## amorphous multicomponent oxide with In, Ga and Zn cations in a mole ratio of 1:1:4, Zn atom (bonded to 4 O; 3.60 Å from the defect) at interstitial H (charge +1; as a hydroxyl; nearest metals Zn at 2.4 Å, Zn at 2.4 Å, Zn at 2.5 Å, Zn at 2.7 Å and In at 2.7 Å)
LAK on r2SCAN geometries results
remark: such values missed their lab check; a learned potential made the glass; the sign means little, as η is near 1
quadrupole coupling C_Q of ⁶⁷Zn: 14.9 MHz

## IGZO [P2/m], tin dopant on an indium site complexed with a tungsten dopant on an indium site, cation-ordered, two In sites, one 6-fold O-coordinated at a mean 2.19 Å, the other 6-fold O-coordinated at a mean 2.19 Å, total moment 1 μB (charge +3) and 2 μB (charge +2), metastable at charge +2
DD-r2SCAN results
remark: the pair isn't bound at some charges; the carrier changes its orbital on the way; such barriers missed their lab check, and real ones can be far lower
Marcus capture barrier (electron capture at charge +3): 0.00 eV
Marcus capture barrier (hole capture at charge +2): 0.70 eV

## gallium phosphide, sulfur dopant on a phosphorus site complexed with a gallium vacancy, charge 0, spin 1, about C3v symmetry, nucleus: Ga with 4 P at 2.36 to 2.38 Å, 2.36 Å from the atom with the most spin, mean of 6 alike
r2SCAN on HSE06 geometries results
net spin on the atom (in its Voronoi cell): 0.016 electrons

## F on the S sublattice in 2D Janus MoSSe (2H, free-standing monolayer)
DFT-HSE06 results
remark: the spin is unsure; such sites, shapes and spins missed their lab check
net spin moment (charge -1): 2 μB

## Q³ α-cristobalite SiO<sub>2</sub>(101) surface (4.9 SiOH nm⁻²), band of the O-H stretch of weakly hydrogen-bonded OH bonded to Si (the lower in wavenumber of 2 such; one mode per cell) at the reacting site before the step O-SiMe3* + SiCl4 → O-SiCl3* + SiMe3Cl (earlier: SiMe3(NMe2) binds at O-H and loses NMe2 as HNMe2), simulation cell of 1.6 nm²
DFT-PBEsol results
remark: not checked against measurements; rough, from few k-points
infrared intensity (per cell, summed over both in-plane directions): 560 km/mol

## gaseous ScH(tBu), name: (tert-butyl)hydridoscandium
ωB97M-V//ωB97X-D3(BJ) results
remark: not checked against measurements
adiabatic ionization energy: 5.56 eV

## clean β-Si<sub>3</sub>N<sub>4</sub>(0001) slab, C atom (in CH3; bonded to 3 H, and to Si of the surface) of the adsorbed product of the step AlMe2(OiPr) → AlMe(OiPr)* + Me*, θ = 0.67 nm⁻²
r2SCAN ΔSCF on r2SCAN+rVV10 geometries results
remark: its lab check passed, but had no case like this; the surface is metastable, as it has a lower form; the product may have lower forms
core-level C 1s binding energy (from the vacuum level of the adsorbate-free surface, calibrated to one measured line): 288.98 eV

## wurtzite ZnO(10-10) face after fluorination to 11.9 F atoms per nm², surface O atom (bonded to H and 3 Zn; donating an H bond to O; 1.8 Å below the adsorbate-free surface's top heavy atom) beside reacted acetylacetone (enol) (split into C5H7O2 (on Zn) and H (on O)), θ = 0.75 nm⁻²
r2SCAN on r2SCAN+rVV10 geometries results
remark: the surface is metastable, as it has a lower form; other products may be lower
Bader charge of O (ground state): -1.29 e
Bader charge of O (with the core hole, counting its charge): -0.85 e

## HfO<sub>2</sub>(001) (monoclinic, clean surface), Hf atom (bonded to 3 N and 5 C, and to 2 O of the surface) of intact adsorbed HfCp(NMe2)3, θ = 0.95 nm⁻²
r2SCAN ΔSCF on r2SCAN+rVV10 geometries results
remark: its lab check passed, but had no case like this; the surface is metastable, as it has a lower form; partly dissociated, with a bond stretched by over 18%; a bond of the surface opens; less sure for a transition metal in a compound
core-level Hf 4f7/2 binding-energy shift (relative to the substrate's own line): -0.76 eV
initial-state part of the Hf 4f7/2 shift (relative to the substrate's own line): -0.50 eV
final-state (screening) part of the Hf 4f7/2 shift (relative to the substrate's own line): -0.26 eV

## hydroxylated (001) face of anatase-phase TiO<sub>2</sub> bearing 4.7 terminal OH groups per square nanometer, Ti atom (in C6H18N3O3Ti; bonded to 3 N, and to O of the surface) of the adsorbed product of the step O-Ti(NMe2)3* + O3 → O-Ti(NMe2)2(NMeCH2-OOOH)* (earlier: Ti(NMe2)4 binds at O-H and loses NMe2 as HNMe2), θ = 0.78 nm⁻²
PBEsol ΔSCF on r2SCAN+rVV10 geometries results
remark: not checked against measurements; the real surface's full reconstruction is left out; the product may have lower forms; less sure for a transition metal in a compound
core-level Ti 2p3/2 binding-energy shift (relative to Ti bonded to 4 N in gaseous Ti(NMe2)4): 0.81 eV

## Ru<sub>2</sub>Al<sub>3</sub> [I4/mmm], free-standing (101) slab, 0.66 nm thick,, 11 atomic planes thick, aluminum outermost on each side, initially 0.58 Å from the aluminum plane beneath
PBEsol + non-self-consistent spin-orbit coupling on rescaled r2SCAN geometries results
density of states at the Fermi level: 0.334 states/(eV atom)

## acid hydrolysis of the Si–N bond in the silicon nitride cluster model Si(NH<sub>2</sub>)<sub>3</sub>-NH<sub>2</sub> by H<sub>3</sub>O⁺ in aqueous solution, 2 additional explicit water molecules, 1 M etchant, associative mechanism
DLPNO-CCSD(T)/CBS//B3LYP-D4 plus ωB97M-V/SMD solvation results
remark: this method missed its lab check; the change with temperature is unreliable; ωB97M-V's Si-N barriers are far below those from measured etch rates
log10 of the Eyring rate per bond in s⁻¹ (80 °C, 1 mol/L of etchant): 7.2
log10 of the Eyring rate per bond in s⁻¹ (160 °C, 1 mol/L of etchant): 8.5

## C on Si's site with added H near the interface of nitrided SiO2 on 4H-SiC(11-20), distance 6.8 Å from interface 1 into 4H-SiC
HISS results
remark: one site in one model; not checked against measurements
binding energy (positive if bound) relative to a free H atom (Fermi level at the CBM of 4H-SiC): 2.20 eV

## HfO2/nitrided SiO2 on Si(001), Hf atom (bonded to 7 O at 2.01 to 2.71 Å and 1 N at 2.25 Å; at the SiO2/HfO2 interface nearest the channel's upper face) in a stack
DFT-HSE06 results
remark: one small model of the interface
intrinsic-atomic-orbital (IAO) charge of Hf (ground state): 1.60 e

## Ti<sub>2</sub>AlC [P6<sub>3</sub>/mmc], interstitial chlorine (Cl<sub>i</sub>) diffusion, at the highest saddle for 3D diffusion, Cl coordinated by 3 Ti and 3 Al, host C displaced off lattice sites
DFT-r2SCAN results
remark: rough, from a coarse k-mesh
relaxation volume: 15.3 Å³

## clean (10-10) facet of AlN, ordered monolayer of the thiol C12H23F3S (R-SH → RS* + H*, R = 12,12,12-trifluorododecyl, H* on a surface anion), grafting density 2.59 molecules/nm², 2 per simulation cell
BEEF-vdW on rev-vdW-DF2 geometries results
remark: not checked against measurements
reaction energy per molecule (from the uncoated surface and the gas, negative if favourable): -3.63 eV